crystal & symmetry & case & functional & result \\
\hline
SnGeSeS & Pm & 2 + 2 superlattice & DFT-PBE & average bond length from S to its 6 closest atoms 2.878 Å; average bond length from Se to its 6 closest atoms 2.954 Å \\
SnGe3Se2S2 & Pm & superlattice with 2/2 periodicity & DFT-PBEsol & average bond length from S to its 6 closest atoms 2.793 Å; average bond length from Se to its 6 closest atoms 2.831 Å \\
Mg2CdZnS4 & C2/m & - & DFT (r2SCAN) & average bond length from S to its 6 closest atoms 2.620 Å \\